First-principles data

When orthorhombic BaZnAs2 (space group Cmcm) is calculated with r²SCAN+rVV10, the formation energy is -0.81 eV atom⁻¹. We ran DFT (r2SCAN) on Mo4InAlC2 (space group P-6m2) and found that its formation energy is -0.09 eV atom⁻¹. We ran DFT (r2SCAN) on Ca2RhZn2 (space group Immm) and found that its formation energy is -0.41 eV atom⁻¹. When cubic Ti4Ni2C (space group Fd-3m) is calculated with DFT (r2SCAN), the formation energy is -0.56 eV atom⁻¹. We ran DFT (r2SCAN) on triclinic Ni4RhPt7 (space group P-1) and found that its formation energy is -0.08 eV atom⁻¹. We ran DFT (r2SCAN) on cubic TiRhCuSn (space group F-43m) and found that its formation energy is -0.47 eV atom⁻¹. When monoclinic Tl2CuCrSe4 (space group C2/c) is calculated with r²SCAN+rVV10, the formation energy is -0.42 eV atom⁻¹. When monoclinic CsThSe2F (space group P21/m) is calculated with r²SCAN+rVV10, the formation energy is -2.52 eV atom⁻¹. We ran DFT (r2SCAN) on Tl3HoAs2O6 (space group P-3m1) and found that its formation energy is -1.71 eV atom⁻¹. We ran r²SCAN+rVV10 on monoclinic K3Pb2TaS6 (space group C2/m) and found that its formation energy is -1.17 eV atom⁻¹. We ran DFT (r2SCAN) on hexagonal NbZn2 (space group P63/mmc) and found that its formation energy is -0.23 eV atom⁻¹. When monoclinic Ti3Ni7As4 (space group C2/m) is calculated with DFT (r2SCAN), the formation energy is -0.59 eV atom⁻¹. When orthorhombic PbAc3Te2 (space group Immm) is calculated with r²SCAN+rVV10, the formation energy is -1.52 eV atom⁻¹. When SmFeB4 (space group Pbam) is calculated with DFT (r2SCAN), the formation energy is -0.52 eV atom⁻¹. When hexagonal HfZrSnC (space group P63mc) is calculated with DFT (r2SCAN), the formation energy is -0.86 eV atom⁻¹. When monoclinic CsRb2YF6 (space group C2/m) is calculated with DFT (r2SCAN), the formation energy is -3.54 eV atom⁻¹. We ran DFT (r2SCAN) on Ba2Pd5Cu5 (space group Pmmm) and found that its formation energy is -0.28 eV atom⁻¹. When hexagonal Sr2Rh12Sn7 (space group P-6) is calculated with DFT (r2SCAN), the formation energy is -0.47 eV atom⁻¹. When Ba2YWO6 (space group R-3m) is calculated with r²SCAN+U, the formation energy is -3.16 eV atom⁻¹. When monoclinic Tl3SmBi2Se6 (space group C2/m) is calculated with r²SCAN+rVV10, the formation energy is -0.87 eV atom⁻¹. We ran DFT (r2SCAN) on hexagonal YMn2Al9 (space group P6/mmm) and found that its formation energy is -0.18 eV atom⁻¹. When Ti6WAl3 (space group P21/m) is calculated with DFT (r2SCAN), the formation energy is -0.30 eV atom⁻¹. When rhombohedral KLi2NpBr6 (space group R3) is calculated with r²SCAN+U, the formation energy is -1.85 eV atom⁻¹. When tetragonal CaMg2 (space group I4/mmm) is calculated with DFT (r2SCAN), the formation energy is -0.06 eV atom⁻¹. As measured, CaMg2 (P63/mmc) has a formation enthalpy of -39.3 kJ/mol.